1. InGaZnO4 in the amorphous state, Ga atom (neighbours O at 1.95, 1.97, 2.05, 2.07 and 2.07 Å; H at 1.70 Å; nearest metal Ga at 3.02 Å; 1.7 Å from the defect) at interstitial H (charge -1; as H on metal; nearest metals Ga at 1.7 Å, Zn at 1.8 Å, Ga at 2.9 Å, Zn at 2.9 Å and Ga at 3.2 Å): HSE06 on r2SCAN geometries (remark: such values missed their lab check; a learned potential made the glass; usually not the lowest form at this charge) ⁷¹Ga quadrupole coupling C_Q (eQV_zz/h) 7.6 MHz, quadrupolar asymmetry parameter ηQ 0.62
2. amorphous Ga2O3, Ga atom (with a share of the trapped electrons; neighbours O at 1.86, 1.92 and 1.96 Å; nearest metal Ga at 2.49 Å; 1.59 Å from the defect) at an O vacancy (charge 0; the missing O was bonded to 3 Ga; nearest metals Ga at 1.6 Å, Ga at 1.6 Å, Ga at 1.9 Å, Ga at 3.4 Å and Ga at 3.5 Å): HSE06 on r2SCAN geometries (remark: such values missed their lab check; a learned potential made the glass) ⁷¹Ga quadrupole coupling C_Q (eQV_zz/h) -20.8 MHz, quadrupolar asymmetry parameter ηQ 0.61